Calculated properties

* Nb2Mo3 (C2/m), (100) surface, 13.0 Å film: rev-vdW-DF2 surface energy 3.2 J/m²